Computed values

crystal & symmetry & system & theory & remark & result \\
\hline
cubic Sr$_{2}$SnBiO$_{6}$ & Fm$\bar{3}$m & - & hybrid DFT (HSE06) & - & near-Fermi-level density of states (DOS, window half-width ≈ 0.4 eV) 0.094 states/eV per atom \\
monoclinic YPdGe$_{2}$ & P2$_{1}$/m & - & hybrid DFT (HSE06) & - & near-Fermi-level density of states (DOS, window half-width ≈ 0.4 eV) 0.274 states/eV per atom \\
Au3In & Pm-3m & neutral N interstitial, 32-atom cell & OFR2 & - & near-Fermi-level density of states (DOS, window half-width ≈ 0.4 eV) 0.339 states/eV per atom \\
TiCoPdGa & F-43m & Hg substituting for Ga, 1 in 8 & rVV10 & - & near-Fermi-level density of states (DOS, window half-width ≈ 0.4 eV) 0.827 states/eV per atom; spin polarization ratio near the Fermi energy -6.93 %; largest local spin magnetic moment μ$_{spin}$ 0.751 μ_B \\
NiAu3 & I4/mmm & Pd substituting for Au (site 3 of 3), 8.33% Pd & r2SCAN+rVV10 & doubtful: the cells may be in different spin or electronic states, so their differences needn't come from the stated change & near-Fermi-level density of states (DOS, window half-width ≈ 0.4 eV) 0.646 states/eV per atom \\
rhombohedral BaMgCu$_{2}$ & R$\bar{3}$m & silver replacing magnesium, substituted fraction x = 1/8 & hybrid DFT (HSE06) & - & near-Fermi-level density of states (DOS, window half-width ≈ 0.4 eV) 0.434 states/eV per atom \\
orthorhombic ordered Fe$_{3}$Al$_{0.25}$Ga$_{0.75}$ & Imm2 & - & DFT (PBEsol) & - & near-Fermi-level density of states (DOS, window half-width ≈ 0.4 eV) 0.847 states/eV per atom; spin polarization ratio near the Fermi energy -6.61 %; largest local spin magnetic moment μ$_{spin}$ 2.159 μ_B; energy of mixing ΔE$_{mix}$ (reference states: Fe$_{3}$Ga and Fe$_{3}$Al, both in space group P63/mmc) 1.024 meV atom⁻¹ \\
trigonal Ta$_{2}$TiC$_{3}$ & P$\bar{3}$m1 & neutral titanium on the tantalum site (site 1 of 2), 48-site supercell & r2SCAN+SOC & - & near-Fermi-level density of states (DOS, window half-width ≈ 0.4 eV) 0.296 states/eV per atom \\
W$_{2}$ReMoS$_{6}$Se$_{2}$ & - & atomically thin sheet & r2SCAN+SOC & - & near-Fermi-level density of states (DOS, window half-width ≈ 0.4 eV) 0.278 states/eV per atom \\
hexagonal Au$_{2}$Ga$_{2}$Sn & P6$_{3}$/mmc & aluminum replacing gallium, substituted fraction x = 1/12 & TM & - & near-Fermi-level density of states (DOS, window half-width ≈ 0.4 eV) 0.313 states/eV per atom \\
Hf5TiC3N3 & P3m1 & neutral N vacancy (site 3 of 3), 36-atom cell & r2SCAN+rVV10+SOC & - & near-Fermi-level density of states (DOS, window half-width ≈ 0.4 eV) 0.250 states/eV per atom \\
rhombohedral VTi$_{3}$C$_{3}$N & R3m & - & HISS & - & near-Fermi-level density of states (DOS, window half-width ≈ 0.4 eV) 0.232 states/eV per atom \\